[RPBE ΔSCF on r²SCAN+rVV10 geometries] pristine platinum (111) substrate, surface Pt atom (bonded to H and 9 Pt, and to Si of the adsorbate; 0.1 Å above the adsorbate-free surface's top heavy atom) beside reacted SiH3(NiPr2) (split into C6H14NSi (on Pt) and 3 × H (on Pt)), surface coverage 0.94 nm⁻² (remark: its lab check passed, but had no case like this; other products may be lower): Pt 4f7/2 BE (vs. EF, one-point calibration to experiment) = 71.41 eV, ΔEB(Pt 4f7/2) relative to the substrate line = 0.34 eV